Crystal & Space group & Functional & G [GPa] & Young's modulus E [GPa] \\
\hline
Ti₄Zn₂O & C2/m, monoclinic & PBEsol & 72 & 186 \\
orthorhombic perovskite strontium stannate & Pnma, orthorhombic & PBEsol & 79 & 201 \\
bismuth indate (BiInO₃) & Pna2₁, orthorhombic & r²SCAN+rVV10 & 50 & 131 \\
Sr₈Sb₅Cl & I4̄, tetragonal & r²SCAN+rVV10 & 19 & 47 \\
Sb₃AsTe₆ & P2₁/m, monoclinic & r2SCAN & 6 & 16 \\
ZrCo₄Ga₃ & R3̄m, rhombohedral & r2SCAN & 78 & 202 \\
ZrNbN & P4/nmm, tetragonal & PBEsol & 103 & 266 \\
UGe2 & Cmmm & r2SCAN & 56 & 138 \\
MgPd₂In₃ & Cmcm, orthorhombic & r2SCAN & 40 & 101 \\
SrMg₂Cu₉ & P6₃/mmc, hexagonal & r2SCAN & 43 & 112 \\
ScSbO₄ & Pbcn, orthorhombic & r²SCAN+rVV10 & 83 & 214 \\
YSi3 & I4/mmm & r2SCAN & 54 & 135 \\